- PbSrHf$_2$O$_6$ (No. 99): DFT-PBE (remark: doubtful) hole mass (harmonic mean over directions) 1.892 m_e
- LaSc$_2$FeO$_6$ (No. 146): DFT-PBEsol net magnetic moment 0.50 μB/atom